First-principles data

At the MACE-MPA-0+D3(BJ) (machine-learned potential) level, GeBiSe$_{3}$ [P-31m] shows a C$_{44}$ of 12.20 GPa, a highest Gamma-point phonon wavenumber of the calculated cell of 292.4 cm-1 and a VRH Poisson's ratio of 0.285.